Q: What does rev-vdW-DF2 give for ordered W0.25Mo0.75Te2 (space group Pmm2, #25)?
A: The volume is 25.4 Å³/atom.

Task: estimate the DFT (r2SCAN) result for a freestanding sheet of tantalum(IV) sulfide.
Answer: work function 6.06 eV

Q: What does DFT-PBEsol give for MgGeSb2 (space group Pna21) (+1% biaxial strain in the (001) plane, other dimensions held)?
A: The mean distance to the nearest neighbour is 2.692 Å, the shortest distance from Ge to its first shell of neighbours is 2.645 Å and the longest distance from Ge to its first shell of neighbours is 2.671 Å.

Task: estimate the MACE-MPA-0 (machine-learned potential) result for NbZrTa2Si8 (space group Amm2).
Answer: energy of formation -0.44 eV/atom